Simulation summary

ordered Hf₀.₂₅Ti₀.₇₅O₂ (Cm), under biaxial strain of -3.6% in the (001) plane, other dimensions fixed by DFT (PBEsol) (remark: doubtful) -> electron effective mass 1.73 m_e
GeN₄Sn₂ (Pm) by DFT (PBE) -> electron effective mass 0.13 m_e
SiC (P-6m2), +3.6% biaxial strain in the (0001) plane, other dimensions held by GFN1-xTB (tight binding) -> electron effective mass 0.37 m_e; vs measured: unstrained SiC (α, P63mc): electron mass = 0.6 m_e (averaged effective mass)
θ-Al₂O₃ (C2/m) by GLLB-SC -> electron effective mass 0.42 m_e
ZnSnO3 (R32), -2.4% biaxial strain in the (0001) plane by DFT (PBE) -> electron effective mass 0.18 m_e
ordered Zr₀.₂₅Ti₀.₇₅O₂ (Pmmm) by r2SCAN meta-GGA (remark: doubtful) -> electron effective mass 1.01 m_e
HfTiO4 (P-4m2) by DFT (PBEsol) (remark: doubtful) -> electron effective mass 1.04 m_e
ordered MoS₁.₂₅Se₀.₇₅ (Pm), (001) biaxial strain, ε = -0.8% by PBE+D3(BJ) (remark: doubtful) -> electron effective mass 0.64 m_e
ordered LiGaSi₀.₅Ge₁.₅O₆ (P1) by DFT (PBE) -> electron effective mass 0.37 m_e
AlN₃ScY (C2/m) by DFT (PBEsol) (remark: doubtful: the gap is so narrow that the bands may be inverted) -> electron effective mass 0.29 m_e
ordered In₀.₄Al₀.₆P₀.₄As₀.₆ (R3m), (112̄0) biaxial strain, ε = -1.5% by RPBE -> electron effective mass 0.10 m_e
ordered Ga₀.₇₅Al₀.₂₅As (Pmm2), (100) biaxial strain, ε = +2% by DFT (PBEsol) -> electron effective mass 0.03 m_e
Sr2PbSnO6 (Fm-3m), on the lattice of Sr2TiSnO6 by mBJ -> electron effective mass 0.24 m_e
AuCsF₂ (R3̄m), using the CsAgF₂ cell parameters by r2SCAN+D3(BJ) -> electron effective mass 0.55 m_e
C₂K₂Pd (P3̄m1) by r2SCAN meta-GGA -> electron effective mass 0.39 m_e
O₆PbSrTi₂ (Pmm2), pressure: 12 GPa by DFT (PBE) (remark: doubtful) -> electron effective mass 0.64 m_e
O₈SiZr₃ (P4̄3m), +3.6% uniaxial deformation along [110], cell otherwise fixed by DFT (PBEsol) -> electron effective mass 2.60 m_e
AsNa₆O₈Sb (P23) by r2SCAN meta-GGA -> electron effective mass 0.46 m_e
O₂Ti(B) by DFT (PBEsol) -> electron effective mass 2.00 m_e; vs measured: TiO2 (anatase, I41/amd): electron mass = 1 m_e (single crystal)
Ba₃Nb₂O₉Sn (P3̄m1) by DFT (PBEsol) (remark: doubtful) -> electron effective mass 1.05 m_e
Ge₂SbScTe₅ (P3m1) by GLLB-SC -> electron effective mass 0.58 m_e
Ba₂InSbTe₅ (Cmc2₁) by WC -> electron effective mass 0.15 m_e
BiSb₅Te₉, atomically thin sheet, uniaxially strained in-plane by +2%, normal to a shortest lattice vector by LAK -> electron effective mass 0.11 m_e
hexagonal GaInO₃, uniaxial strain ∥ [0001]: -1.5% by DFT (PBEsol) -> electron effective mass 0.19 m_e